amorphous In-Ga-Zn oxide (In:Ga:Zn = 3:1:2), Zn atom (bonded to 4 O; 2.95 Å from the defect) at interstitial H (charge -1; as H on metal; nearest metals Zn at 1.6 Å, Zn at 1.8 Å, Zn at 3.0 Å, Zn at 3.6 Å and Ga at 3.7 Å)
functional: LAK on r²SCAN geometries
remark: such values missed their lab check; a learned potential made the glass; usually not the lowest form at this charge; includes a lasting rearrangement of the glass
quadrupole coupling C_Q of ⁶⁷Zn: -27.2 MHz